Simulation summary

Compound	Symmetry	Case	Method	Result
Sr	Im-3m	-	r²SCAN+rVV10	net magnetic moment μ 0.0 Bohr magnetons per atom
SnSb4Se4	No. 164	-	optB88-vdW	heat of formation -0.2 eV atom⁻¹
Li3GaF6	R3	-	r²SCAN+rVV10	STH binding energy 2.017 eV; hole polaron level above the VBM 5.07 eV
MoSc	No. 227	(331) surface plane	r2SCAN	surface energy per unit area 1.5 J m-2
Y2Ba2O5	No. 12	C interstitial	the study of a defect (r²SCAN, against HSE06's band edges)	formation energy of the defect with the Fermi level at mid-gap, under growth conditions that favour it 3.56 eV; interstitial formation energy at mid-gap (elemental reference) 3.56 eV
InMgSc3	No. 63	(001) surface plane	r2SCAN	surface energy per unit area 1.2 J m-2
CuGdSb2	No. 129	-	r2SCAN	mean E_vac for a set of vacancies 0.69 eV
Bi2Sc4O	No. 139	(001) surface plane	r2SCAN	r2SCAN molecular adsorption energy of NH3 -1.02 eV